{"compound": "strontium bismuth oxide SrBi2O6", "space_group": "No. 162", "system": "O interstitial (O_i), in equilibrium with the phases into which the crystal would decompose", "method": "r²SCAN with HSE06 band edges", "E_form (E_F at midgap) [eV]": 0.78}
{"compound": "intermetallic Ba5In4Ga", "space_group": "No. 123", "method": "r2SCAN", "principal EFG component V_zz at the Ga site [×10²¹ V/m²]": 0.02}
{"compound": "intermetallic LaPtAuAl5", "space_group": "No. 44", "system": "197Au Mössbauer spectrum", "method": "r2SCAN", "quadrupolar splitting for Au [mm/s]": -0.30, "principal EFG component V_zz at the Au site [×10²¹ V/m²]": -2.81, "EFG asymmetry (Au)": 0.18}
{"compound": "intermetallic Ba4CuAu", "space_group": "No. 14", "method": "r2SCAN", "principal EFG component V_zz at the Au site [×10²¹ V/m²]": -4.61, "EFG asymmetry (Au)": 0.44}
{"compound": "magnesium gold fluoride MgAu2F12", "space_group": "No. 15", "method": "r2SCAN", "absolute value of eQV_zz/h at the gold nucleus [MHz]": 40.0, "highest NQR transition frequency for Au [MHz]": 20.3}
{"compound": "HfTiO4", "space_group": "P-1", "system": "Ti on Hf's site", "method": "r²SCAN with HSE06 band edges", "no-phonon line energy for hole trapping by the defect in charge state -1 [eV]": 4.01}
{"compound": "AgAuH2F8", "space_group": "No. 12", "system": "197Au Mössbauer spectrum", "method": "r²SCAN+rVV10", "quadrupolar splitting for Au [mm/s]": 0.23, "principal EFG component V_zz at the Au site [×10²¹ V/m²]": 2.13, "EFG asymmetry (Au)": 0.44}
{"compound": "Y3Mg3Ir2Al", "space_group": "P-62m", "method": "r2SCAN", "principal EFG component V_zz at the Ir site [×10²¹ V/m²]": 12.4, "EFG asymmetry (Ir)": 0.00, "absolute value of eQV_zz/h at the iridium nucleus [MHz]": 244, "highest NQR transition frequency for Ir [MHz]": 122}
{"compound": "Mn0.75Ni0.25O", "space_group": "No. 225", "system": "configurationally random alloy", "method": "r²SCAN+U", "net spin magnetic moment per atom [μ_B/atom]": 0.00}
{"compound": "intermetallic Ba4AgIn2", "space_group": "No. 139", "method": "r2SCAN", "worst-axis resistivity scaling figure of merit ρ_0 × λ [×10⁻¹⁶ Ω m²]": 33.1}
{"compound": "intermetallic Mn2Ni3IrGa2", "space_group": "No. 115", "method": "r2SCAN", "C66 [GPa]": 16.1}
{"compound": "strontium iridium oxide Sr3Ir2O9", "space_group": "No. 167", "method": "r2SCAN", "absolute value of eQV_zz/h at the iridium nucleus [MHz]": 16.3, "highest NQR transition frequency for Ir [MHz]": 8.15}
{"compound": "intermetallic CoPt6Cu", "space_group": "No. 123", "method": "r²SCAN + SOC", "magnetic anisotropy constant K [MJ/m³]": 0.013, "magnetic anisotropy energy (MAE) [meV per magnetic atom]": 0.0096}
{"compound": "KBi2CuS4", "space_group": "Cmc21", "method": "GW (G₀W₀@r²SCAN)", "theoretical band gap [eV]": 1.50}
{"compound": "ferroelectric LiNbO3", "space_group": "R3c", "system": "interstitial Nb, in the growth that favours it most", "method": "r²SCAN with HSE06 band edges", "E_form (E_F at midgap) [eV]": -4.79}
{"compound": "Cu2AlBSe4", "space_group": "No. 82", "method": "r2SCAN", "remark": "signs depend on the cell's orientation", "r63 [pm/V]": 0.01}